Calculated properties

DFT-LDA predicts that HgNiO<sub>4</sub> (Amm2, No. 38) has a formation energy per atom of -0.5 eV/atom. DFT (PBE) predicts that Al<sub>4</sub>Fe<sub>4</sub>ScSn<sub>4</sub> (Fmm2, No. 42) has a formation energy per atom of 0.0 eV/atom. PET-OMat-S (machine-learned potential) gives AlGa<sub>2</sub>InSb<sub>4</sub> (Pmm2, No. 25) a formation energy per atom of -0.1 eV/atom. WC gives BIr<sub>3</sub>Li<sub>3</sub>Zr<sub>2</sub> (R3m, No. 160) (remark: doubtful: it includes the strain energy of another functional's geometry) a formation energy per atom of -0.4 eV/atom. DFT (PBEsol) gives hexagonal Ni2In (P63/mmc) a formation energy per atom of -0.1 eV/atom. DFT (PBE) gives Ta3W4 (R3) a formation energy per atom of -0.1 eV/atom. r2SCAN meta-GGA predicts that CGeSi<sub>4</sub> (P3m1, No. 156) has a formation energy per atom of 0.3 eV/atom. SevenNet-l3i5 (machine-learned potential) gives BiGe<sub>2</sub>SbTe<sub>5</sub> (P1, No. 1) (P1 order with 33% unlike pairs) a formation energy per atom of -0.1 eV/atom. DFT (PBEsol) gives GeSi2C2Sn (P3m1) a formation energy per atom of 0.4 eV/atom. optB88-vdW gives NbZrTi2O8 (P-4m2) (remark: doubtful: it includes the strain energy of another functional's geometry) a formation energy per atom of -3.4 eV/atom. DFT (PBE) gives O<sub>4</sub>SiZr (F-43m, No. 216) a formation energy per atom of -3.0 eV/atom. In the lab, O4SiZr (phase not stated) shows a formation enthalpy of -2034.7 kJ/mol (298 K). DFT (PBE) gives WSeTe (R3m) (remark: doubtful: it includes the strain energy of another functional's geometry) a formation energy per atom of -0.2 eV/atom. DFT (PBE) predicts that Bi<sub>3</sub>SbVZr (Pnnm, No. 58) has a formation energy per atom of -0.1 eV/atom. DFT (PBE) predicts that Sb<sub>2</sub>Te<sub>3</sub>Y<sub>4</sub> (P-43m, No. 215) has a formation energy per atom of -0.8 eV/atom. DFT (PBE) predicts that Mo<sub>2</sub>S<sub>6</sub>W (P3m1, No. 156) (remark: doubtful: it includes the strain energy of another functional's geometry) has a formation energy per atom of -0.9 eV/atom. revPBE gives O<sub>6</sub>SnSrTi<sub>2</sub> (Amm2, No. 38) a formation energy per atom of -2.7 eV/atom. PET-OMat-S (machine-learned potential) gives Fe<sub>2</sub>LaP<sub>2</sub> (I4/mmm, No. 139) a formation energy per atom of -1.0 eV/atom. PBE+U predicts that Mn<sub>8</sub>NaO<sub>13</sub> (R-3, No. 148) has a formation energy per atom of -1.9 eV/atom. DFT (PBE) predicts that Co<sub>9</sub>Si<sub>2</sub>Sm (I4<sub>1</sub>/amd, No. 141) has a formation energy per atom of -0.3 eV/atom. DFT (PBEsol) predicts that AgSn (P3m1) has a formation energy per atom of 0.1 eV/atom. DFT-LDA gives Cd<sub>3</sub>MgO<sub>6</sub>Zn<sub>2</sub> (P3m1, No. 156) (remark: doubtful: it includes the strain energy of another functional's geometry) a formation energy per atom of -1.5 eV/atom. DFT (PBE) gives N<sub>6</sub>Sc<sub>5</sub>V (P-3m1, No. 164) a formation energy per atom of -1.8 eV/atom. DFT (PBEsol) gives Sn3GeO8 (Pmmm) a formation energy per atom of -1.6 eV/atom. DFT (PBE) gives Al<sub>2</sub>As<sub>2</sub>GaP (Imm2, No. 44) a formation energy per atom of -0.5 eV/atom.